| formula | space group | system | theory | remark | result |
|---|---|---|---|---|---|
| Sc8Se3S4 | C2/m | - | GAM | - | average DOS within approximately ±0.4 eV of the Fermi level 0.551 states/eV per atom |
| Ba2BiTaO6 | R-3 | Cs-on-Ba substitution (Cs_Ba), 1 in every 8 substituted | hybrid DFT (HSE06) | doubtful: it includes the strain energy of another functional's geometry | ΔE_sub 4.13 eV |
| K2CO3 | P2_1/c | neutral K vacancy defect (Vac_K) (12-fold site), 24-atom host supercell | DFT (r2SCAN) | - | computed largest Eg near the Fermi energy 4.643 eV; computed occupied-unoccupied gap 0.000 eV |
| Mg2BN2Br | C2/c | (010) surface, 9.9 Å film | hybrid DFT (HSE06) | - | VBM depth below vacuum 5.96 eV |
| BaSrTl2I6 | R3 | - | DFT (r2SCAN) | - | formation energy from the elements -1.63 eV per atom |
| SrCa2As2P | Amm2 | - | MACE-MPA-0 (machine-learned potential) | - | bulk modulus B0 47 GPa |
| CoVO4 | C2/m | (100) surface, 11.0 Å film | DFT (LDA) | - | electron affinity χ 7.63 eV |
| MgYZn(10-10) surface | P-62m | thickness t = 12.9 Å | vdW-DF3-opt2 | doubtful: it includes the strain energy of another functional's geometry | surface energy 1.33 J m⁻² |
| MgLa2Rh4Si3 | P-4m2 | - | vdW-DF | - | average DOS within approximately ±0.4 eV of the Fermi level 0.604 states/eV per atom |
| FeCo3(11-20) surface | R-3m | thickness t = 3.7 Å | hybrid DFT (HSE06) | - | computed energy gap 0.00 eV |
| MgMnBi2S4Cl2 | C2/m | neutral Cl vacancy defect (Vac_Cl), 30-atom host supercell | hybrid DFT (HSE06) | not the ground state; doubtful: the moment doesn't fit the electron count, so bands are partly filled on this k-mesh | computed largest Eg near the Fermi energy 1.373 eV; computed occupied-unoccupied gap 0.000 eV; total magnetic moment per cell 14.25 Bohr magnetons; highest spin magnetic moment among all atomic sites 4.537 Bohr magnetons |
| Ga3Al5N7As | Cm | - | DFT (LDA) | - | average DOS within approximately ±0.4 eV of the Fermi level 0.033 states/eV per atom |
| wolframite-type GaTaO4 | - | - | MACE-MPA-0 (machine-learned potential) | - | bulk modulus B0 185 GPa |
| NiAl5(110) surface | P4/mmm | thickness t = 9.9 Å | DFT (LDA) | - | average DOS within approximately ±0.2 eV of the Fermi level 0.405 states/eV per atom |
| ZrNb2CN2 | P-3m1 | (10-10) surface, 10.9 Å film | DFT (r2SCAN) | - | ⟨dNN⟩ 2.119 angstrom; height difference between the highest and lowest nuclei in the film 9.635 angstrom; shortest interatomic contact 2.005 angstrom |
| Cd2HgSSe2(11-20) surface | P3m1 | thickness t = 8.5 Å | vdW-DF-cx | doubtful: it includes the strain energy of another functional's geometry | surface energy 0.38 J m⁻² |
| SrAgAl2Si | Imm2 | (010) surface, 10.9 Å film | r²SCAN+SOC | - | average DOS within approximately ±0.2 eV of the Fermi level 0.345 states/eV per atom |
| PtAg3(311) surface | Pm-3m | thickness t = 3.6 Å | optB88-vdW | - | WF 4.59 eV |
| Ni9Sn2Sb | I4/mmm | neutral Sn vacancy, 48-atom cell, from the pure elements | DFT (LDA) | doubtful: it includes the strain energy of another functional's geometry | E_f 3.63 eV |
| CsKIn2Pb2 | P4mm | Sr-on-K substitution (Sr_K), 1 in every 4 substituted | DFT (r2SCAN) | doubtful | ΔE_sub -0.54 eV |
| CaSn2O4 | Imma | As-on-Sn substitution (As_Sn) (2-fold site), dopant: As, 8.33% | DFT (PBEsol) | - | computed occupied-unoccupied gap 0.408 eV |
| Ba2CuWO6 | I4/mmm | neutral O vacancy (6-fold site), 30-atom cell | DFT (r2SCAN) | - | computed largest Eg near the Fermi energy 0.276 eV; computed occupied-unoccupied gap 0.000 eV |
| Ba2GaSnAs | P-1 | neutral Sn vacancy defect (Vac_Sn), 30-atom host supercell | DFT (r2SCAN) | - | mean outward relaxation of the nearest neighbours around the defect -0.026 angstrom; maximum host-atom displacement 0.445 angstrom |
| ScRhCuSi2 | I-4m2 | neutral Cu-on-Rh antisite (Cu_Rh), relative to the pure elements, supercell of 25 atoms | hybrid DFT (HSE06) | doubtful: it includes the strain energy of another functional's geometry | E_f 1.38 eV |
| Rb2AsOF5 | I4mm | - | N12 | doubtful: it includes the strain energy of another functional's geometry | formation energy from the elements -2.40 eV per atom |
| BiSeBr | P3m1 | sheet, 1 layer | HSE06+D3 | doubtful | VBM depth below vacuum 6.68 eV |
| RuO2 | P42/mnm | Se substituting for O, 1 in 16 | hybrid DFT (HSE06) | doubtful: it includes the strain energy of another functional's geometry | ΔE_sub 4.11 eV |
| NiPS(010) surface | Pca2_1 | thickness t = 11.0 Å | BEEF-vdW | doubtful: it includes the strain energy of another functional's geometry | surface energy 0.28 J m⁻² |
| Ca3AuIn3Ge2 | P-62m | (10-10) surface, 12.7 Å film | PET-OMat-S (machine-learned potential) | - | surface energy 0.73 J m⁻² |
| CsNaTlBi | R3m | Se-on-Bi substitution (Se_Bi), 1 in every 8 substituted | SCAN+rVV10 | - | total magnetic moment per cell 1.001 Bohr magnetons; highest spin magnetic moment among all atomic sites 0.067 Bohr magnetons |
| Cd5ZnS5Te | P3m1 | - | hybrid DFT (HSE06) | doubtful | computed largest Eg near the Fermi energy 0.591 eV |
| BaCaGa | P4/nmm | - | DFT (PBEsol) | - | volume per atom 34.9 A^3/atom |